When Ta2AsP (space group Imm2) is calculated with DFT-r2SCAN, the density of states within about 0.2 eV of the Fermi energy is 0.129 states/eV per atom.
When orthorhombic GaIn2Te3 (space group Immm) is calculated with DFT-r2SCAN, the density of states within about 0.2 eV of the Fermi energy is 0.414 states/eV per atom.